First-principles data

SOGGA run on CaRuBi2O8 (P2/m, No. 10), neutral oxygen-site vacancy (VO) (site 1 of 3), 24-atom simulation cell finished: electronic DOS in a window of about ±0.4 eV centered on the Fermi energy = 0.444 states/eV per atom
HISS run on FeCoZn(110) slab (I4mm, No. 107), 10.1 Å slab finished: calculated band-gap energy = 0.00 eV